DFT results

interstitial O at the metastable form of the coincidence interface of Al-terminated θ-CuAl2(001) with N-terminated WC-type TaN(0001), solute coverage 1 atom per 1.08 nm², 3:15 coincidence cell, 15° rotation, TaN strained 0.1% and -3.7% by r²SCAN (remark: not checked against measurements; an idealized interface, with no sites tried inside the TaN; the clean interface may be only metastable; a lower structure may exist; the fracture surfaces are metastable; the host has moments that may be an artifact; the conductor would break within itself first) => surface segregation energy of an interstitial solute from bulk CuAl2 onto the TaN fracture surface (< 0 when bound) 0.73 eV